Calculated properties

Crystal	Space group	System	Theory	Remark	Result
monoclinic As₂Te₃	-	Ar in an interstitial position	r2SCAN+rVV10	this charge state isn't settled	Ar–Te nearest-neighbour bond length for charge +2 3.09 Å; Ar–Te nearest-neighbour bond length for charge 0 3.08 Å
trigonal Te	P3121	interstitial Ar	HSE06	-	Ar–Te nearest-neighbour bond length for charge 0 3.10 Å